- Pt3PdHf2 (P4mm, No. 99), at the lattice parameters of Hf2PdAu3: r2SCAN calculated band gap Eg 0.00 eV
- P2SSe2 (C2/m, No. 12): MS1 calculated band gap Eg 0.58 eV